First-principles data

Task: estimate the hybrid DFT (HSE06) result for tetragonal TaNi<sub>2</sub>Cu [I4/mmm].
Answer: frequency of the lowest Γ-point optical mode (negative values denote imaginary frequencies) 143.2 cm⁻¹

Q: What does MN15 give for monoclinic ordered Mg<sub>0.25</sub>Hg<sub>0.75</sub>S<sub>0.5</sub>Te<sub>0.5</sub> [Pm] (+0.8% biaxial strain in the (001) plane) (remark: doubtful: the run may have ended in a false, metastable or unconverged electronic or spin state)?
A: The calculated E<sub>g</sub> is 0.3 eV.

Q: What does DFT (r2SCAN) give for NaBiHf2O6 [R3] (+2% uniaxial strain along [11-20])?
A: The frequency of the lowest Γ-point optical mode (negative values denote imaginary frequencies) is 91.94 cm⁻¹, the average high-frequency dielectric constant is 4.605 and the directionally averaged long-wavelength refractive index is 2.146.

Q: What does rMS-RPBEl give for monoclinic Na<sub>2</sub>AcLuSe<sub>4</sub> [P2/m]?
A: The cell volume per atom is 29 Å^3/atom.

Q: What does DFT-PBEsol give for monoclinic K<sub>4</sub>SiCN<sub>4</sub> [C2/m]?
A: The compression modulus is 29 GPa.

Task: estimate the optB86b-vdW result for orthorhombic NbMo<sub>2</sub>CN<sub>2</sub> [Amm2].
Answer: density of states within about 0.2 eV of the Fermi energy 0.339 states/eV per atom

Task: estimate the DFT (r2SCAN) result for rhombohedral Pb<sub>3</sub>Sn<sub>2</sub>Se<sub>4</sub>Te [R3m] (+4.5% shear strain between [0001] and [1-100]).
Answer: frequency of the lowest Γ-point optical mode (negative values denote imaginary frequencies) 26.91 cm⁻¹

Q: What does r²SCAN0 give for rhombohedral ordered Sc<sub>0.625</sub>Ga<sub>0.375</sub>N [R-3m]?
A: The calculated minimum vertical band gap is 3.802 eV.